Calculated properties

[r²SCAN] Na4(O2)F5 (No. 12): effective mass of holes in the a direction = 4.7 m_e, m_h* along b = 7.0 m_e